Simulation summary

Mo₃Te₂S₄ in P3m1, trigonal / r2SCAN+rVV10 / ΔEf -0.7 eV/atom